- yttrium orthoscandate [Ibca, orthorhombic]: an optimally tuned hybrid with spin-orbit coupling theoretical energy band gap 6.41 eV [expt.: YScO3 (amorphous): band gap = 6.0 eV (film)]
- SmAgO2 [R-3m, rhombohedral]: hybrid DFT (HSE06) (remark: 4f moments left out) total magnetic moment per atom 0.00 μB per atom
- orthorhombic lanthanum lutetium oxide, (1 2 1) slab: r²SCAN+rVV10 γ_surf 1.40 J/m2
- π-gadolinium orthoborate [C2/c, monoclinic]: DFT (r2SCAN) elastic shear modulus 95 GPa, elastic modulus (E) 241 GPa
- CaMgAl [Imma, orthorhombic]: r²SCAN+rVV10 elongation of the Wulff shape 1.01, flatness of the Wulff construction 1.06, area-weighted mean surface energy from the Wulff construction 0.932 J/m2, formation energy of a 5-nanometer particle -0.041 eV per atom, sphericity of the equilibrium crystal shape 0.97
- TaSn2 [P6222]: DFT (r2SCAN) volumetric mass density 11.27 g/cc, energy relative to the most stable decomposition products 169 meV per atom, atomization energy per atom 4.69 eV per atom, DOS(EF) 0.57 per eV per atom
- Co4Au5 [I4/mmm, tetragonal], (1 1 0) slab: DFT (r2SCAN) (remark: perhaps lowered by a distortion) γ_surf 1.08 J/m2
- Cu16In7VO32 [C2]: DFT (r2SCAN) (remark: the magnetic order is undecided) total magnetic moment per atom 0.11 μB per atom
- CaY2Ge4O12 [P4/nbm, tetragonal], (1 1 0) slab: DFT (r2SCAN) γ_surf 1.19 J/m2
- La5Mo2O12 [C2/m, monoclinic], (1 1 -1) slab: DFT (r2SCAN) γ_surf 0.96 J/m2
- Mg2HgZn2Se5 [I-4m2, tetragonal]: DFT (r2SCAN) energy cost of the most favourable interchange of two atoms of different species -0.03 eV
- Ti2Ge [P63/mmc, hexagonal]: DFT (r2SCAN) total magnetic moment per atom 0.00 μB per atom